First-principles data

According to r²SCANh, NdTiTaO6 [Pc, No. 7] has a crystallographic density D_x of 7.04 g/cm3 and an energy above the lowest-energy combination of other phases of 19 meV atom⁻¹.
According to r²SCAN+D4, ZnPt2Te2 [R-3m, No. 166] has a crystallographic density D_x of 11.21 g/cm3 and a Fermi-level density of states of 0.564 per eV per atom.
According to DFT-r2SCAN, TaBeAl [P63/mmc] has a crystallographic density D_x of 8.75 g/cm3, an E_coh of 5.28 eV per atom and a Fermi-level density of states of 0.316 per eV per atom.
According to r²SCAN+rVV10, Au2S (aurous sulfide) [P4/nmm, No. 129] has a crystallographic density D_x of 10.49 g/cm3, an E_coh of 3.50 eV per atom and a Fermi-level density of states of 0.006 per eV per atom. Experimentally, Au2S (cubic, Pn-3m) has a density of 11 g/cm³ (298 K).